Simulation summary

[r2SCAN meta-GGA] h-boron nitride, complex of a silicon-on-boron substitution and the hydrogen interstitial (Si_B–H_i), at the measured lattice, charge 0, atom: N with 2 B at 1.43 Å and 1 Si at 1.68 Å, 1.7 Å from the defect: ground-state q_Bader(N) = -2.26 e, N Bader charge variation ΔQ with respect to the perfect lattice = -0.04 e
[r2SCAN meta-GGA] w-aluminium nitride, complex of a germanium-on-aluminum substitution and a scandium-on-aluminum substitution (GeAl–ScAl), charge +1, atom: N with 1 Ge at 1.85 Å, 2 Al at 1.89 to 1.91 Å and 1 Sc at 2.08 Å, 1.8 Å from the defect: ground-state q_Bader(N) = -2.02 e, N Bader charge variation ΔQ with respect to the perfect lattice = 0.39 e
[r2SCAN on r2SCAN+rVV10 geometries] clean GaAs(110), N atom (in N2, which has no bond to the surface; bonded to N; one of 2 alike) of reacted N2O (split into N2 (with no bond to the surface) and O (on Ga)), adsorption density 0.74 nm⁻² (remark: other products may be lower; less sure, as electrons probably drifted into a level that the hole pulls down; a charge-transfer final state, so the main line may lie higher): Bader atomic charge q(N) in the core-hole final state, hole charge counted = -0.67 e, change in adsorbate Bader electron population from the ground state to the core-hole state (overestimates electron transfer) = 0.73
[r2SCAN on r2SCAN+rVV10 geometries] Si(111)-2×2 with adatoms plus rest atoms, clean, N atom (bonded to 2 H and C) of intact adsorbed aniline, adsorption density 0.65 nm⁻² (remark: the real surface's full reconstruction is left out): ground-state partial charge on N from Bader analysis = -1.28 e, Bader atomic charge q(N) in the core-hole final state, hole charge counted = -1.27 e, change in adsorbate Bader electron population from the ground state to the core-hole state (overestimates electron transfer) = 0.27
[r2SCAN on r2SCAN+rVV10 geometries] hydroxylated monoclinic HfO2(-111), with 2.3 terminal OH and 2.3 bridging OH per nm², N atom (in C4H12GaN2; bonded to 2 C and Ga, and to Hf of the surface; one of 2 alike) of the adsorbed product of the step O-H* + Ga(NMe2)3 → O-Ga(NMe2)2* + HNMe2, coverage 0.76 per nm² (remark: the product may have lower forms): ground-state partial charge on N from Bader analysis = -1.27 e, Bader atomic charge q(N) in the core-hole final state, hole charge counted = -1.20 e, change in adsorbate Bader electron population from the ground state to the core-hole state (overestimates electron transfer) = 0.23, initial-state ΔBE(N 1s) range across like atoms (max − min) = 0.20 eV
[r2SCAN meta-GGA] alpha-gallium mononitride, complex of a fluorine-on-nitrogen substitution and a zinc-on-gallium substitution (FN–ZnGa), charge -1, atom: N with 3 Ga at 1.89 to 1.92 Å and 1 Zn at 1.99 Å, 2.0 Å from the defect: ground-state q_Bader(N) = -1.59 e, N Bader charge variation ΔQ with respect to the perfect lattice = 0.02 e
[r2SCAN on r2SCAN+rVV10 geometries] bare (0001)-oriented β-Si3N4 surface, N atom (bonded to 2 C and Si, and to Si of the surface; N-C 1.51 to 1.52 Å, N-Si 1.93 Å, N-surface Si 1.86 Å) of intact adsorbed SiH2(NEt2)2, adsorption density 0.67 nm⁻² (remark: the surface is metastable, as it has a lower form; partly dissociated, with a bond stretched by over 18%; at best metastable, as a reacted form is lower): ground-state partial charge on N from Bader analysis = -1.58 e, Bader atomic charge q(N) in the core-hole final state, hole charge counted = -1.38 e, change in adsorbate Bader electron population from the ground state to the core-hole state (overestimates electron transfer) = 0.20
[r2SCAN on r2SCAN+rVV10 geometries] 1 ML H(fcc)/Ru(0001), N atom (in C8H23N2Si; bonded to H, 2 C and Si) of reacted SiH2(NEt2)2 (turned into C8H23N2Si (with H from the slab, on Ru)), adsorption density 0.63 nm⁻² (remark: other products may be lower): ground-state partial charge on N from Bader analysis = -1.32 e, Bader atomic charge q(N) in the core-hole final state, hole charge counted = -1.29 e, change in adsorbate Bader electron population from the ground state to the core-hole state (overestimates electron transfer) = 0.54
[r2SCAN on r2SCAN+rVV10 geometries] hydroxylated monoclinic ZrO2(-111), with 4.5 bridging OH per nm², N atom (bonded to 2 C and Ta; one of 5 alike) of intact adsorbed Ta(NMe2)5, coverage 0.75 per nm² (remark: at best metastable, as a reacted form is lower; a bond of the surface opens): ground-state partial charge on N from Bader analysis = -1.24 e, Bader atomic charge q(N) in the core-hole final state, hole charge counted = -1.18 e, change in adsorbate Bader electron population from the ground state to the core-hole state (overestimates electron transfer) = 0.10, initial-state ΔBE(N 1s) range across like atoms (max − min) = 0.36 eV
[r2SCAN on r2SCAN+rVV10 geometries] NH/TiN(111) (1 ML, bulk-continuation N sites), surface N atom (bonded to 2 H and 3 Ti; donating 2 H bonds to N; 0.2 Å above the adsorbate-free surface's top heavy atom) beside adsorbed atomic H, adsorption density 1.08 nm⁻² (remark: an idealized termination; the hole is probably overscreened in this small cell): Bader atomic charge q(N) in the core-hole final state, hole charge counted = -1.40 e
[r2SCAN meta-GGA] metal-insulator-metal stack (monoclinic HfO2(001), TaN(001) electrodes), N atom (bonded to 1 Ta at 1.97 Å and 2 Hf at 2.02 to 2.08 Å; 0.2 Å from the defect's centre; 1.9 Å into the monoclinic HfO2(001) from the electrode's outer plane) at an O vacancy (2.0 Å into the monoclinic HfO2(001) from the electrode's outer plane) in a stack (remark: one small model of the interface; the stack has a lower, rebuilt form; atoms move off their sites): Bader partial charge q of nitrogen (ground state) = -1.71 e, change in the atom's electron count on creating its core hole, for bands within about 1 eV of the Fermi level = -0.01
[r2SCAN on r2SCAN+rVV10 geometries] bare (110)-oriented tungsten surface, N atom (bonded to 2 N, and to W of the surface) of intact adsorbed benzotriazole, adsorption density 0.88 nm⁻²: ground-state partial charge on N from Bader analysis = -0.40 e, Bader atomic charge q(N) in the core-hole final state, hole charge counted = -0.51 e, change in adsorbate Bader electron population from the ground state to the core-hole state (overestimates electron transfer) = 0.82
[r2SCAN on r2SCAN+rVV10 geometries] bare Cu2O(111), N atom (in C8H21N2Si; bonded to 2 C and Si) of reacted SiH2(NEt2)2 (split into C8H21N2Si (on Cu and O) and H (on Cu)), coverage 0.81 per nm² (remark: another termination may be more stable; the surface is metastable, as it has a lower form; includes a rearrangement of the slab; other products may be lower): ground-state partial charge on N from Bader analysis = -1.56 e, Bader atomic charge q(N) in the core-hole final state, hole charge counted = -1.34 e, change in adsorbate Bader electron population from the ground state to the core-hole state (overestimates electron transfer) = 0.20
[r2SCAN on r2SCAN+rVV10 geometries] bare (001) surface of C54-TiSi2, N atom (in C9H24N3Ti; bonded to 2 C and Ti; one of 2 alike) of reacted Ti(NEtMe)4 (split into C9H24N3Ti (on Si and Ti) and C3H8N (on Ti)), adsorption density 0.64 nm⁻² (remark: the thin slab distorts; the surface is metastable, as it has a lower form; other products may be lower): ground-state partial charge on N from Bader analysis = -1.22 e, Bader atomic charge q(N) in the core-hole final state, hole charge counted = -1.17 e, change in adsorbate Bader electron population from the ground state to the core-hole state (overestimates electron transfer) = 0.68, initial-state ΔBE(N 1s) range across like atoms (max − min) = 0.12 eV
[r2SCAN meta-GGA] an extra N atom in amorphous Ru72B28, in one cell, at the most stable site, with nearby atoms Ru 1.95, Ru 1.99, Ru 1.99, Ru 2.02, Ru 2.15 Å away (remark: a most stable site has a host atom moved to another place, and a lower one may have been missed; a learned potential made the glass): partial charge on nitrogen from Bader analysis = -1.00 e, rough estimate of the partial volume of nitrogen = 6.8 Å^3, max. displacement u_max of the host atoms (reached by B) = 2.41 Å
[r2SCAN meta-GGA] AlTa2C in #194, N bound to the C vacancy, N at a site neighboring 6 Ta: q_Bader(N) = -1.76 e, nitrogen atomic volume V from Bader partitioning = 9.8 Å^3